First-principles data

Crystal & System & Functional & Remark & C_Q(¹⁷O) [MHz] \\
\hline
amorphous InGaZnO4 of low density (5.24 g/cm³) & O atom (bonded to 2 In and 1 Zn; to 3 In and 1 Zn without the defect; 2.68 Å from the defect) at interstitial H (charge -1; as H on metal; nearest metals In at 1.8 Å, In at 1.9 Å, Zn at 2.8 Å, Zn at 3.0 Å and Zn at 3.3 Å) & HSE06 on r²SCAN geometries & such values missed their lab check; a learned potential made the glass; usually not the lowest form at this charge; includes a lasting rearrangement of the glass & 3.10 \\